MgSc2Ir [Fm-3m] | hybrid DFT (HSE06) (remark: doubtful: it includes the strain energy of another functional's geometry) | formation energy: -0.7 eV per atom
hexagonal Hf2MnCo3 [P6_3/mmc, no. 194] | SOGGA (remark: not the ground state) | N(E) within ~0.4 eV of EF: 1.180 states/eV per atom | spin polarisation in the vicinity of the Fermi level: -12.90 % | largest local spin magnetic moment μ_spin: 2.083 Bohr magnetons
tetragonal Cd4SnS5 [I4/mmm, no. 139], neutral vacancy on the Cd sublattice (VCd) (site 1 of 2), 50-atom supercell, referenced to the pure elements | DFT (r2SCAN) | E_form: 0.6 eV
DyTiGe, (001) slab, thickness ~8 Å, Lu replacing the outermost Dy atoms | HSEsol | N(E) within ~0.2 eV of EF: 0.453 states/eV per atom
NbCuSn [Pnma], (010) surface, 7.8 Å film | BEEF-vdW | N(E) within ~0.2 eV of EF: 0.566 states/eV per atom
cubic Ni6In2C [Fm-3m, no. 225], neutral vacancy on the In sublattice (VIn), 36-atom supercell, referenced to the pure elements | r2SCAN+rVV10 | E_form: 2.2 eV
tetragonal Sr2PdPt3Sb4 [P-4m2, no. 115], neutral Sb antisite on the Sr site (SbSr), 30-atom supercell, referenced to the pure elements | r2SCAN+SOC (remark: doubtful: it includes the strain energy of another functional's geometry) | E_form: 3.1 eV
trigonal LaSc2NO2(11-20) [P-3m1, no. 164], 6.4 Å thick film | DFT (r2SCAN) | N(E) within ~0.2 eV of EF: 0.352 states/eV per atom